Computed values

Task: estimate the r²SCAN+rVV10 result for GaMe3 adsorbed on amorphous SiO2 with 4.1 F per nm² (0.69 intact molecules per nm²) (remark: one small patch, and a learned potential made the glass; the surface is metastable, as it has a lower form).
Answer: Bader charge on the adsorbate (net, positive for electron loss) 0.03 e and vacuum level shift upon adsorption 0.01 eV

Q: What does rev-vdW-DF2 give for Si-precovered Ru(0001) (11.8 Si per nm²) with adsorbed Si$_2$H$_6$ (periodic surface cell of 1.02 square nanometres) (remark: the layer has a lower arrangement that the search missed)?
A: The Bader charge on the adsorbate (net) is -0.03 e, the ΔΦ$_{ads}$ is -0.12 eV and the highest-frequency harmonic mode of the adsorbate is 2155 cm-1.